Simulation summary

At the HSE06 on r2SCAN geometries level, an In atom (neighbours O at 2.13, 2.13, 2.18, 2.20, 2.23 and 2.37 Å; nearest metal Ga at 2.99 Å; 4.37 Å from the defect) at interstitial H (charge 0; as H on metal; nearest metals Zn at 1.7 Å, In at 2.2 Å, Ga at 2.7 Å, Ga at 3.1 Å and Ga at 3.2 Å) in amorphous InGaZnO4 (remark: a learned potential made the glass; the structure isn't a minimum in HSE06; this form is never the stable one in HSE06) shows a s-orbital spin population in the atom's PAW sphere of -0.001 electrons, an atomic p spin population (PAW sphere) of 0.000 electrons and a d-orbital spin population in the atom's PAW sphere of 0.000 electrons. According to HSE06 on r2SCAN geometries, a Ga atom (neighbours O at 1.85, 1.86 and 1.91 Å; H at 1.58 Å; nearest metal In at 2.99 Å; 1.58 Å from the defect) at an O vacancy holding two H (charge +1; as one H on metal and a hydroxyl; the missing O was bonded to 2 In and 1 Ga; nearest metals Ga at 1.9 Å, In at 2.4 Å, In at 2.5 Å, Zn at 3.2 Å and Zn at 3.7 Å) in amorphous In-Ga-Zn oxide (In:Ga:Zn = 5:1:6) (remark: a learned potential made the glass; this form is never the stable one in HSE06) has a s-orbital spin population in the atom's PAW sphere of 0.012 electrons, an atomic p spin population (PAW sphere) of 0.014 electrons and a d-orbital spin population in the atom's PAW sphere of 0.002 electrons. According to r2SCAN, an H atom (neighbours Ga at 1.55 Å (which has 3 O), Ga at 2.18 Å (3 O); nearest O at 2.46 and 2.74 Å) at an O vacancy holding one H (charge 0; as H on metal; the missing O was bonded to 3 Ga; nearest metals Ga at 1.7 Å, Ga at 1.8 Å, Ga at 2.0 Å, Ga at 3.2 Å and Ga at 3.5 Å) in amorphous ternary oxide containing gallium and zinc in a mole ratio of 5 to 1 (remark: a learned potential made the glass; this form is never the stable one in HSE06) has a s-orbital spin population in the atom's PAW sphere of 0.029 electrons. At the r2SCAN level, an O atom (neighbours Ga at 1.87 Å (which has 3 O), Zn at 1.92 Å (4 O), Zn at 2.06 Å (4 O), Zn at 2.19 Å (4 O); 2.81 Å from the defect) at an O vacancy (charge +1; the missing O was bonded to 2 Ga and 1 Zn; nearest metals Ga at 1.6 Å, Zn at 2.0 Å, Ga at 2.9 Å, Zn at 3.0 Å and Ga at 3.4 Å) in amorphous ternary oxide containing gallium and zinc in a mole ratio of 1 to 5 (remark: a learned potential made the glass; this form is never the stable one in HSE06) shows a s-orbital spin population in the atom's PAW sphere of 0.007 electrons and an atomic p spin population (PAW sphere) of 0.064 electrons.